Calculated properties

compound	system	theory	remark	stable charge across the gap of InAs [e]
an In vacancy near the interface of HfO2 on In-terminated InAs(001)	1.0 Å into the InAs from interface 2, the lower cation-terminated (001) face of InAs against HfO2, at a site bonded to 2 As + 2 O	DFT-r2SCAN	one site in one model; shallow levels aren't counted; the defect moves or rebonds away from this site	3